First-principles data

HSE06 predicts that the (100) surface plane of intermetallic Mg6AuZn (space group I4/mmm) (9.1 Å film) has a computed band gap of 0.00 eV.
SevenNet-l3i5 (machine-learned potential) gives the (100) surface plane of Ba2Ag3Se2S2 (space group I4/mmm) (9.5 Å film) a specific surface energy of 0.28 J m-2.
r2SCAN-L gives BaPd2PSb (space group Fmmm) a DOS within ~0.4 eV of EF of 0.437 states/eV per atom.
r²SCAN predicts that In3Se2S2 (space group P-1) has a cell volume per atom of 24.0 A^3/atom.